First-principles data

Al2GeMgO6 (R-3, rhombohedral)
functional: BLYP
computed smallest direct gap: 4.348 eV

AlInO3 (R3c, rhombohedral)
functional: rev-vdW-DF2
electron effective mass: 0.30 electron masses

GeNi5 (Cmme, orthorhombic), ferromagnetic
functional: DFT (r2SCAN)
formation energy: -0.1 eV per atom

O6Sr2TiZr (P2_1/c, monoclinic)
functional: rigid-ion Morse (force field)
bulk modulus: 160 GPa

Al2C4Ti3W3 (P3m1, trigonal), +1.6% strain along the [0001] axis, no transverse cell relaxation
functional: MACE-MPA-0 (machine-learned potential)
energy relative to the unstrained cell: 4.184 meV/atom
uniaxial stress, positive in tension: 6.764 GPa

C2N2Te (Cmce, orthorhombic)
functional: optB86b-vdW
computed smallest direct gap: 3.134 eV

InGa2 (I4/mmm), +2% uniaxial strain along [100]
functional: hybrid DFT (HSE06)
remark: doubtful: the k-mesh, or the interpolation on it, may be too coarse
density of states within about 0.2 eV of the Fermi level: 0.314 states/eV per atom
mean Fermi velocity: 13.10 10⁵ m/s

tiemannite (HgSe), shear strain of +2.4% between the [110] and [001] directions
functional: Stillinger-Weber (force field)
energy relative to the unstrained cell: 1.153 meV/atom
shear stress: 0.547 GPa